DFT results

HfSnSb (P4/nmm) was studied in r2SCAN meta-GGA, where its colour parameter L* equals 74, its colour parameter a* equals 0.00, its b* value equals -3 and its C*ab equals 3.
La8C3NCl4 (R-3m) was studied in r2SCAN meta-GGA, where its colour parameter L* equals 50, its colour parameter a* equals 8, its b* value equals -4 and its C*ab equals 9.
Rh2Zn (C2/m) was studied in r2SCAN meta-GGA, where its colour parameter L* equals 86, its colour parameter a* equals 0.00, its b* value equals 2 and its C*ab equals 2.
Within r²SCAN+rVV10, Sr3La2Pt4Zn2 (P-3m1) is found to have a colour parameter L* of 77, a colour parameter a* of -3, a b* value of 15 and a C*ab of 16.
ScMg3Ag2 (Pmc21) was studied in r2SCAN meta-GGA, where its colour parameter L* equals 86, its colour parameter a* equals 1, its b* value equals 2 and its C*ab equals 2.
HfZrIr6 (P4/mmm) was studied in r2SCAN meta-GGA, where its colour parameter L* equals 75, its colour parameter a* equals 4, its b* value equals -1 and its C*ab equals 4.
Within r2SCAN meta-GGA, GdSnGe (Cmcm) is found to have a colour parameter L* of 76, a colour parameter a* of 2, a b* value of 3 and a C*ab of 4.
Within r2SCAN meta-GGA, Y5PdCu4 (P4/mmm) is found to have a colour parameter L* of 70, a colour parameter a* of 8, a b* value of 10 and a C*ab of 12.
Within r2SCAN meta-GGA, Sc4Ni3Rh (Pmmm) is found to have a colour parameter L* of 66, a colour parameter a* of 10, a b* value of 1 and a C*ab of 10.
Y8Si3AsTe3 (R-3m) was studied in r²SCAN+rVV10, where its colour parameter L* equals 66, its colour parameter a* equals 6, its b* value equals 2 and its C*ab equals 6.
MgPd4Cu3 (P4/mmm) was studied in r2SCAN meta-GGA, where its colour parameter L* equals 83, its colour parameter a* equals 0.00, its b* value equals 5 and its C*ab equals 5.
Sc3InB4 (Pmmm) was studied in r2SCAN meta-GGA, where its colour parameter L* equals 72, its colour parameter a* equals -2, its b* value equals 1 and its C*ab equals 2.